formula, space group, system, functional, remark, result
Mg2AsI, R3m, "(11-20) surface, 8.8 Å film", PBE+D3(BJ), -, CBM depth below vacuum 3.8 eV
GaInAsSb, #156, -, AM05, doubtful: it includes the strain energy of another functional's geometry, enthalpy of formation -0.1 eV/atom
anhydrite-type NaO4Cl, -, -, PBE0@PBE, -, calculated largest energy gap near the Fermi level 8.563 eV; calculated gap between the highest occupied and lowest unoccupied levels 8.563 eV
1T-SnSSe, -, -, MACE-MPA-0+D3(BJ) (machine-learned potential), -, atomic volume 24 A^3/atom
indium antimonide (InSb), -, "(110)-oriented film, thickness: approx. 9 Å", PBE+D3, -, CBM depth below vacuum 3.9 eV
CuGaI4, C2/m, "Si substituting for Ga, 25% Si", PBE+D3(BJ), -, lattice parameter a 13.54 angstrom; lattice parameter b 3.929 angstrom; ⟨d⟩ from the doped site to its 6 NNs 2.880 angstrom; volume change per atom 0.727 %
MoNb(010) surface, #65, 18.2 Å thick film, DFT-PBEsol, -, N(E) within ~0.2 eV of E_F 0.767 states/eV per atom
GeSiCSn, P3m1, "(11-20) surface, 7.4 Å film", DFT-PBE, -, CBM depth below vacuum 4.3 eV
Sc2InN3, C2/m, "(100) surface, 14.4 Å film", DFT-PBEsol, -, average nearest-neighbor distance 2.194 angstrom; film thickness (nucleus to nucleus) 12.57 angstrom; shortest interatomic distance 2.066 angstrom
NbWTe4, Cm, -, rVV10, -, calculated VBM–CBM gap 0.0 eV
CSi3(11-20) surface, #160, 6.8 Å thick film, Tersoff (force field), -, γ_surf 1.4 J/m^2
Si2CGe, #160, "neutral vacancy on the Ge sublattice (V_Ge) (site 2 of 2), simulation box of 32 atoms", DFT-r2SCAN, -, mean outward displacement of first-shell atoms from the defect site -0.486 angstrom; displacement d_max of the most displaced host atom 0.576 angstrom